With PBEsol, we obtain for a lone Rh adatom on an Sb-doped Rh(111) surface (1/4 of top-layer sites substituted) (remark: the same calculation in r2SCAN+rVV10 missed its lab check on metal adatoms; the added element's arrangement is assumed) an E<sub>ads</sub> (vs. isolated atom, negative = bound) of -4.582 eV.

Calculations on interstitial F in amorphous InGaZnO4 (charge -1, as a fluoride ion, with F bonded to In at 2.10 Å, In at 2.23 Å) with r2SCAN (remark: a learned potential made the glass) yield a largest harmonic vibrational wavenumber with only the defect atoms free to move of 423 1/cm and a net Bader charge of that fluorine atom of -0.80 e.

Calculations on an O atom (of a hydroxyl; neighbours In at 2.17 Å (which has 6 O), In at 2.26 Å (5 O), In at 2.46 Å (6 O); H at 0.988 Å; 0.99 Å from the defect) at interstitial H (charge -1; as a hydroxyl; nearest metals Zn at 2.5 Å, In at 2.6 Å, In at 2.6 Å, Zn at 2.9 Å and Ga at 3.0 Å) in amorphous In-Ga-Zn oxide (In:Ga:Zn = 2:2:1) with HSE06 on r2SCAN geometries (remark: such values missed their lab check; a learned potential made the glass; metals trap two of the electrons, and in HSE06 such forms are almost never as stable as charge +1; includes a lasting rearrangement of the glass) yield a nuclear quadrupole coupling constant C_Q of ¹⁷O of -5.66 MHz and a quadrupolar asymmetry parameter η<sub>Q</sub> of 0.80.

With one-shot HSE06 on r2SCAN+rVV10 orbitals and geometries, we obtain for a freestanding (110) film of cubic-phase CeO<sub>2</sub> (fluorite, space group Fm-3m) with a thickness of 8 cation layers (with 1 × (O replaced by 2 F) on each face per 42 Å² cell) (remark: not checked against measurements) a surface formation energy (mean of both faces, relative to the crystal and free HF and H2O at 0 K) of 0.27 J m⁻², an energy relative to the bulk cubic (fluorite, Fm-3m) phase and free HF and H2O at 0 K of 88.3 meV per cation, an E<sub>sub</sub> per substitution of 2 F for one O on the pristine slab, using HF and producing H<sub>2</sub>O (negative when energetically favoured) of -2.315 eV and a Δ(E<sub>vac</sub> − E<sub>VBM</sub>) relative to the bare film (bulk VBM, mean of the two faces) of 2.33 eV.

With ωB97M-V/C-PCM//B3LYP-D4, we obtain for the aqueous cleavage of the Si-O bond of SiF3-OAs(OH)2 (a cluster model of arsenic-doped oxide) by HF with H3O⁺ (3 further explicit waters, etchant at 1 mol/L, its parts already together, associative path) (remark: this method missed its lab check) a Gibbs free energy barrier at 25 °C (largest rise from the reactants or any preceding minimum) of 42.5 kJ/mol and a base-10 logarithm of the per-bond Eyring rate in s⁻¹ at 25 °C and a pre-associated etchant concentration of 1 mol L⁻¹ of 5.3.

With HSE06 (partly with r2SCAN force constants) + T-matrix and Boltzmann transport, we obtain for the N<sub>Si</sub> defect in diamond cubic silicon [Fd-3m] (neutral, 1 unpaired electron, N relaxed off the site, 1e20 defects/cm³) (remark: the same calculation in r2SCAN missed its lab check; leaves out scattering by the defect's spin or reorientation; from a small supercell, whose images affect the defect strongly) a κ<sub>lat</sub>(200 K) of 140 W/(m K), a κ<sub>lat</sub>(400 K) of 71.6 W/(m K) and a κ<sub>lat</sub>(600 K) of 49.7 W/(m K).

Calculations on gaseous CuCp(OH2)⁻ (doublet, in loosely held pieces, anion of: aqua(cyclopentadienyl)copper) with ωB97X-D3(BJ) yield a shortest copper–carbon distance of 2.439 Å and a Cu–O distance of 5.321 Å.

With r2SCAN+rVV10, we obtain for an N atom (bonded to C) of intact adsorbed CN on clean Cu(111) (coverage 1.14 per nm²) a N–C bond length of 1.18 Å and a vertical offset Δz from the highest non-H atom of the pre-adsorption surface of 2.6 Å.

With vdW-DF2, we obtain for the Mo(CO)6/NiAl(110) adsorption system with a bare substrate (coverage 1.08 × 10¹⁴ cm⁻², molecular state) (remark: at best metastable, as a reacted form is lower in r2SCAN+rVV10) a shortest C-Ni bond length between adsorbate and surface of 1.91 Å.

With r2SCAN-D4//ωB97X-D3(BJ), we obtain for the gas-phase dissociative ionization e⁻ + TiCl(OEt) → Ti(OEt)⁺ + Cl + 2 e⁻ (remark: not checked against measurements) a thermochemical reaction threshold ΔE(0 K) of 11.26 eV.

With HSE06, we obtain for interstitial P in α-Al2O3 [R-3c] (with the pure elements as reservoirs) (remark: a lower state may be missing; not converged with the cell's size; not checked against measurements) an E<sub>form</sub> at the VBM (q = -3) of 29.53 eV.

With transition-state theory on ωB97M-V//PBE0-D3(BJ), we obtain for the gas-phase reaction Sn(OEt)2 → SnH(OEt) + MeCHO (remark: not checked against measurements; the saddle lies below the separated products) a log10(k∞/s⁻¹) at 200 °C of -0.8, a log10(k∞/s⁻¹) at 300 °C of 1.7 and a log10(k∞/s⁻¹) at 400 °C of 3.5.